First-principles data

a-HfO$_2$ (6.7 OH/nm²), reaction [C4H9S]* + HfCp2Me2 → Me* + [C4H9S]Hf(C5H5)2Me (HfCp2Me2 = bis(cyclopentadienyl)dimethylhafnium) at a full inhibitor layer of butanethiol (bound by BuSH + OH* → C4H9S* + H2O; 3.3 per nm²), less one molecule per cell,, at a gas pressure of 10 Pa, in a 1.19 nm² simulation cell by transition-state theory on rev-vdW-DF2//r²SCAN+rVV10 (remark: not checked against measurements; an unconfirmed saddle; one patch of a glass that a learned potential made; with estimated vibrations) => log10 of the net rate per site in s⁻¹, ignoring competing reactions (150 °C) -11.4, log10 of the net rate per site in s⁻¹, ignoring competing reactions (250 °C) -8.6, log10 of the net rate per site in s⁻¹, ignoring competing reactions (350 °C) -7.4
B-doped wurtzite Al$_{0.67}$Sc$_{0.33}$N with B on 16.7% of cation sites, (0001) film, -2% epitaxial strain, one Al$_{24}$Sc$_{16}$B$_8$N$_{48}$ SQS supercell by r²SCAN+rVV10 (remark: not checked against measurements) => lattice constant a 3.154 Å, lattice constant c 4.955 Å